- tetragonal cesium beryllium arsenide CsBe4As3 [P4/mmm]: MS0 formation enthalpy -0.3 eV atom⁻¹
- hexagonal YAl2 (yttrium dialuminide) [P6/mmm]: DFT-PBEsol (remark: without LO-TO splitting) ω_max(Γ) 362 cm^-1